{"formula": "nickel metavanadate", "sg": "No. 38", "xc": "PBEsol+DMFT", "largest screened d-shell local moment in the paramagnetic phase [Bohr magnetons]": 1.854, "largest instantaneous d-shell magnetic moment [Bohr magnetons]": 1.901}